[DFT-PBEsol] BaFeSb2O6 in R3: net spin moment = 0.40 μB per atom
[r2SCAN+SOC] KPrS2 in R-3m: net spin moment = 0.50 μB per atom
[DFT-PBEsol] LaMn2Si2N in No. 65, uniaxial strain ε = +1% along [100]: net spin moment = 0.00 μB per atom
[WC] Ni3Li in Pmm2: net spin moment = 0.32 μB per atom
[DFT (LDA)] CrFe5Al2 in No. 139, uniaxial strain ε = +2.4% along [001]: net spin moment = 0.41 μB per atom
[HISS] Cr3Au7 in No. 12 (remark: not the ground state): net spin moment = 1.38 μB per atom
[DFT-PBEsol] CoAg3Cu4 in Pmm2: net spin moment = 0.14 μB per atom
[DFT-PBEsol] Co3BiO8 in No. 166, at 20 gigapascals: net spin moment = 0.17 μB per atom
[WC] VCo2Pb in No. 225: net spin moment = 0.74 μB per atom
[PBE+U] TlMn3F7 in No. 74: net spin moment = 0.00 μB per atom
[AM05] TiFe4In in F-43m (remark: doubtful): net spin moment = 1.12 μB per atom
[DFT-HSE06] ErPSe4 in No. 141: net spin moment = 0.50 μB per atom
[DFT-PBEsol] Co3Pt2Cu in No. 12, under biaxial strain of -2.25% in the (001) plane: net spin moment = 0.95 μB per atom
[DFT-PBEsol] Pb3ZrTiRuO9 in No. 38, under biaxial strain of +1.2% in the (100) plane: net spin moment = 0.12 μB per atom
[optB88-vdW] Ca2FeO3Cl in No. 129: net spin moment = 0.60 μB per atom
[DFT-r2SCAN] VTl2F4 in I4/mmm, -2% biaxial strain in the (110) plane: net spin moment = 0.43 μB per atom
[r2SCAN+rVV10] Ti4CoCu8Al3 in No. 123: net spin moment = 0.32 μB per atom
[DFT-PBEsol] Mn2IrCo2PdGa2 in No. 99: net spin moment = 1.16 μB per atom
[DFT-r2SCAN] UHg2 in P6/mmm, +3.6% biaxial strain in the (0001) plane: net spin moment = 1.17 μB per atom
[PBEsol+D3] CuF3 in C2/m, +4.5% shear strain between [010] and [001] (remark: doubtful: the cell isn't fully relaxed): net spin moment = 0.50 μB per atom
[DFT-HSE06] CdCuO2 in No. 122: net spin moment = 0.25 μB per atom
[DFT-PBEsol] Fe4PtPd3 in C2/m: net spin moment = 1.62 μB per atom
[DFT-PBEsol] Ru5Al2In in No. 65: net spin moment = 0.25 μB per atom
[rev-vdW-DF2+SOC] Co2Pd2GeSi in P4mm: net spin moment = 0.19 μB per atom